derived from diffusion Monte Carlo on cohesion (with LDA's fixed nodes) and from the RPA on formation and cohesion (on r2SCAN's orbitals) predicts that antifluorite Li2S has a RPA underbinding in the cohesive energy of 0.17 eV per atom.
DFT-r2SCAN predicts that AlSI (space group No. 11) has a modulus of rigidity of 6 GPa and a Young's modulus (Y) of 16 GPa.
a test of r2SCAN's magnetic order (no splitting calculated) gives SrLaZnRuO6 (space group No. 7) (remark: not an altermagnet) an average altermagnetic spin splitting (HSE06) of 0.000 eV.
DFT-r2SCAN predicts that a (201) slab of Cd3SiO5 (space group No. 129) has a surface energy of 1.1 J m⁻².